## adsorbate-free Ru(101̄0), surface Ru atom (bonded to 12 Ru; 2.2 Å below the surface's top heavy atom; one of 8 alike)
r2SCAN ΔSCF on r2SCAN+rVV10 geometries results
binding energy of the Ru 3d5/2 photoemission line (zero at the Fermi level, calibrated using one measured line): 280.14 eV
ΔBE(Ru 3d5/2) vs. the substrate peak: 0.15 eV
initial-state Ru 3d5/2 chemical shift referenced to the substrate signal: 0.20 eV
final-state (screening) contribution to the Ru 3d5/2 binding energy shift from the substrate line: -0.05 eV

## clean RuAl(110), surface Ru atom (bonded to 6 Al and 4 Ru, and to C and Ga of the adsorbate; 0.2 Å above the adsorbate-free surface's top heavy atom; one of 2 alike) beside intact adsorbed GaMe3, adsorbed at a surface density of 1.00 × 10¹⁴ per cm²
r2SCAN ΔSCF on r2SCAN+rVV10 geometries results
remark: its lab check passed, but had no case like this; its calibration, in a metal, may not carry over; at best metastable, as a reacted form is lower
binding energy of the Ru 3d5/2 photoemission line (zero at the Fermi level, calibrated using one measured line): 278.79 eV